DFT results

crystal; space group; system; functional; remark; result
triclinic RaI4; P-1, #2; S atom occupying an I lattice site (site 2 of 4), substitution level 1/24; r²SCAN+D3(BJ)-ATM; -; "net magnetic moment of the simulation cell (spin only) 1 μB; largest on-site spin moment 0.315 μB"
Ti5Co3; P4/mmm; Mg substituting for Ti (site 1 of 3), 1 in 20; PBEsol; doubtful; net magnetic moment of the simulation cell (spin only) 1.899 μB
trigonal NaLi2AcP2; P-3m1, #164; neutral H interstitial, 54-atom simulation cell; r2SCAN; doubtful: the moment doesn't fit the electron count, so bands are partly filled on this k-mesh; "net magnetic moment of the simulation cell (spin only) 0.750 μB; largest on-site spin moment 0.186 μB"
tetragonal KNa2CrO4; I-42m, #121; Sr atom occupying a K lattice site, substitution level 1/4; HSE06; -; "net magnetic moment of the simulation cell (spin only) 5 μB; largest on-site spin moment 1.456 μB"
rhombohedral Ba2BiTaO6; -; Cr atom occupying a Ta lattice site, substitution level 1/4; r²SCAN+rVV10; doubtful: the moment doesn't fit the electron count, so bands are partly filled on this k-mesh; "net magnetic moment of the simulation cell (spin only) 1.438 μB; largest on-site spin moment 1.553 μB"
monoclinic K2CaSnO4; P2/m, #10; neutral K vacancy (site 2 of 2), 32-atom simulation cell; LDA; -; "net magnetic moment of the simulation cell (spin only) 0.953 μB; largest on-site spin moment 0.119 μB"
kesterite Cu2ZnSnSe4; I-4; Mo substituting for Sn, 1 in 4; PBEsol; -; "net magnetic moment of the simulation cell (spin only) 1.926 μB; largest on-site spin moment 1.259 μB"
tetragonal PrPd2Si2; I4/mmm, #139; Li atom occupying a Pd lattice site, dopant: Li, 25%; PBEsol+SOC; not the ground state; "net magnetic moment of the simulation cell (spin only) 3.865 μB; largest on-site spin moment 1.807 μB; maximum absolute m_orb over all atomic sites 1.592 μB"
tetragonal LiYB4H16; P-42m, #111; neutral F interstitial, 44-atom simulation cell; r²SCAN+D3(BJ); -; "net magnetic moment of the simulation cell (spin only) 0.999 μB; largest on-site spin moment 0.052 μB"
monoclinic ScInGaN3; C2, #5; neutral In vacancy (site 1 of 2), 36-atom simulation cell; AM05; -; "net magnetic moment of the simulation cell (spin only) 1.089 μB; largest on-site spin moment 0.133 μB"
wolframite-type NiMoO4; P2/c; Sb substituting for Mo, 1 in 4; PBEsol; not the ground state; "net magnetic moment of the simulation cell (spin only) 7 μB; largest on-site spin moment 1.441 μB"
cubic HfVCo4; F-43m, #216; neutral Co vacancy, 24-atom simulation cell; MS-PBEl; doubtful; "net magnetic moment of the simulation cell (spin only) 19.79 μB; largest on-site spin moment 1.322 μB"
orthorhombic Al3NP2; Imm2, #44; Ge atom occupying a N lattice site, substitution level 1/9; r²SCAN+D3(BJ); -; "net magnetic moment of the simulation cell (spin only) 0.926 μB; largest on-site spin moment 0.212 μB"
triclinic In4Al2P5Sb; P1, #1; Sn atom occupying a P lattice site (site 4 of 5), substitution level 1/10; LDA; doubtful: the moment doesn't fit the electron count, so bands are partly filled on this k-mesh; "net magnetic moment of the simulation cell (spin only) 0.548 μB; largest on-site spin moment 0.213 μB"
Fr2PdBr6; Fm-3m; Co substituting for Pd, 1 in 4; PBEsol; -; net magnetic moment of the simulation cell (spin only) 0.999 μB
antifluorite magnesium germanide; -; Ta atom occupying a Mg lattice site, substitution level 1/32; r2SCAN; doubtful: the moment doesn't fit the electron count, so bands are partly filled on this k-mesh; "net magnetic moment of the simulation cell (spin only) 2.112 μB; largest on-site spin moment 0.988 μB"
triclinic MnBiNbO5; P1, #1; Sn atom occupying a Bi lattice site, substitution level 1/4; r²SCAN+rVV10; -; "net magnetic moment of the simulation cell (spin only) 1 μB; largest on-site spin moment 4.274 μB"
triclinic Rb4CuSi2O7; P-1, #2; neutral O vacancy (site 3 of 4), 28-atom simulation cell; r2SCAN; -; "net magnetic moment of the simulation cell (spin only) 2 μB; largest on-site spin moment 0.620 μB"
rhombohedral PtN2O2; R-3m, #166; Ag atom occupying a Pt lattice site, substitution level 1/7; r²SCAN+rVV10; -; "net magnetic moment of the simulation cell (spin only) 3 μB; largest on-site spin moment 0.700 μB"
scheelite-type calcium molybdate; -; Ga atom occupying a Mo lattice site, substitution level 1/4; LDA; -; "net magnetic moment of the simulation cell (spin only) 3 μB; largest on-site spin moment 0.364 μB"
Na3AlAs2; Ibam; neutral As vacancy, 48-atom cell; HLE16; -; "net magnetic moment of the simulation cell (spin only) 0.999 μB; largest on-site spin moment 0.033 μB"
Ba2LaNbO6; I4/m; neutral La vacancy, 40-atom cell; PBEsol; -; "net magnetic moment of the simulation cell (spin only) 3 μB; largest on-site spin moment 0.493 μB"
rhombohedral Cd7HgS7Se; R3m, #160; neutral Cd vacancy (site 7 of 7), 48-atom simulation cell; r2SCAN; doubtful; "net magnetic moment of the simulation cell (spin only) 0.220 μB; largest on-site spin moment 0.207 μB"
orthorhombic In7NP6; Imm2, #44; neutral In vacancy (site 4 of 4), 28-atom simulation cell; SCAN+rVV10; doubtful: the moment doesn't fit the electron count, so bands are partly filled on this k-mesh; "net magnetic moment of the simulation cell (spin only) 1.111 μB; largest on-site spin moment 0.445 μB"
Hf2WIrO8; Cmmm; neutral W-on-Hf antisite, 24-atom cell; PBEsol; doubtful: the moment doesn't fit the electron count, so bands are partly filled on this k-mesh; "net magnetic moment of the simulation cell (spin only) 1.775 μB; largest on-site spin moment 0.606 μB"
rhombohedral CaSc4NiO8; R3m, #160; N atom occupying an O lattice site (next to 1 Ni and 3 Sc), substitution level 1/16; PBEsol; -; "net magnetic moment of the simulation cell (spin only) 3 μB; largest on-site spin moment 1.498 μB"
orthorhombic tantalum pentoxide (Ta2O5); Pmmn, #59; Pt atom occupying a Ta lattice site, dopant: Pt, 25%; PBEsol; doubtful; "net magnetic moment of the simulation cell (spin only) 0.265 μB; largest on-site spin moment 0.129 μB"
monoclinic Sr2PrSbO6; P21/c, #14; neutral Pr vacancy, 40-atom simulation cell; r2SCAN; -; "net magnetic moment of the simulation cell (spin only) 3 μB; largest on-site spin moment 1.150 μB"
monoclinic sodium hexafluoroferrate (Na3FeF6); P21/c, #14; Zn atom occupying a Fe lattice site, substitution level 1/4; PBEsol; -; "net magnetic moment of the simulation cell (spin only) 14 μB; largest on-site spin moment 3.842 μB"
rhombohedral CaPuO4; R-3m, #166; neutral Ca antisite on the Pu site, 24-atom simulation cell; OFR2; -; "net magnetic moment of the simulation cell (spin only) 2.995 μB; largest on-site spin moment 1.173 μB"
tetragonal Cs3MnH5; I4/mcm, #140; neutral Mn vacancy, 36-atom simulation cell; PBEsol+SOC; -; "net magnetic moment of the simulation cell (spin only) 13.01 μB; largest on-site spin moment 4.095 μB; maximum absolute m_orb over all atomic sites 0.013 μB"
tetragonal SrBe2PAs; I4mm, #107; neutral Be vacancy, 25-atom simulation cell; PBEsol+D3(BJ); doubtful; net magnetic moment of the simulation cell (spin only) 0.000 μB